Simulation summary

The band of the Si-H stretch of SiH bonded to three Si (5 modes per cell) at the reacting site before the step Si-H* + MoO2Cl2 → Si-MoO2Cl* + HCl on Si(110), with one H on each top Si atom (1.3 nm² cell) was studied in rev-vdW-DF2, where its harmonic wavenumber (intensity-weighted mean) equals 2069 cm-1.
The band of the O-H stretch of weakly hydrogen-bonded OH bonded to Si (the lower in wavenumber of 2 such; one mode per cell) at the reacting site before the step O-HfCl3* + NH3 → O-HfCl2(NH2)* + HCl (earlier: HfCl4 binds at O-H and loses Cl as HCl) on (101)-oriented alpha-cristobalite SiO2 with 4.9 Q3 Si-OH surface sites per nm² (1.6 nm² surface cell) was studied in r2SCAN+rVV10 (remark: such values missed their lab check in r2SCAN+rVV10), where its harmonic wavenumber equals 3634 cm-1 and its harmonic wavenumber with D in place of H equals 2647 cm-1.